Computed values

formula	symmetry	theory	remark	energy of mixing ΔE_mix (reference states: Sn3PbO4 and Mg3PbO4, both in space group I4mm) [meV atom⁻¹]
MgSn2PbO4	I4mm	LDA	doubtful: the cell and its end members may not have kept one structure	2.134